| compound | symmetry | system | method | result |
|---|---|---|---|---|
| MgV2O5 | Cmcm, No. 63 | V 2p3/2 core level | r2SCAN+U | EB measured from E_VBM 516.86 eV |
| Zn2InPN4 | Pmn21 | N 1s core level | HSE06 | EB measured from E_VBM 394.92 eV |
| ZrVF6 | Fm-3m, No. 225 | F 1s core level | r2SCAN+U | EB measured from E_VBM 686.05 eV |
| Ba4Zr3TiO12 | P4/mmm, No. 123 | Ba 3d5/2 core level | HSE06 | EB measured from E_VBM 773.12 eV |
| Gd4Zr3O12 | P-1, No. 2 | O 1s core level | HSE06 | EB measured from E_VBM 526.10 eV |
| Ca3CuRhO6 | C2/c, No. 15 | Rh 3d5/2 core level | HSE06 | EB measured from E_VBM 306.22 eV |
| ScAl7N8 | Cm, No. 8 | Sc 2p3/2 core level | HSE06 | EB measured from E_VBM 396.57 eV |
| Si2ON2 | Cmc2_1, No. 36 | O 1s core level, reference: IrO2, in space group 136 | r2SCAN | EB measured from E_VBM 530.22 eV; shift in binding energy 0.22 eV; initial-state contribution to the core-level shift -2.61 eV; core-hole screening contribution to the binding energy shift 2.82 eV |
| Ca3IrO6 | R-3, No. 148 | O 1s core level, reference: IrO2, in space group 136 | r2SCAN | EB measured from E_VBM 528.00 eV; shift in binding energy -2.00 eV; initial-state contribution to the core-level shift -2.86 eV; core-hole screening contribution to the binding energy shift 0.85 eV |
| AlN | - | Al 2p core level, reference: aluminium, in space group 225 | r2SCAN | EB measured from E_VBM 71.38 eV; shift in binding energy -1.32 eV; initial-state contribution to the core-level shift -3.21 eV; core-hole screening contribution to the binding energy shift 1.89 eV |
| Ca2Ta2O7 | Fd-3m | Ca 2p3/2 core level | HSE06 | EB measured from E_VBM 343.39 eV |
| dolomite-type CaSn(BO3)2 | - | O 1s core level, reference: IrO2, in space group 136 | r2SCAN | EB measured from E_VBM 528.90 eV; shift in binding energy -1.10 eV; initial-state contribution to the core-level shift -3.63 eV; core-hole screening contribution to the binding energy shift 2.53 eV |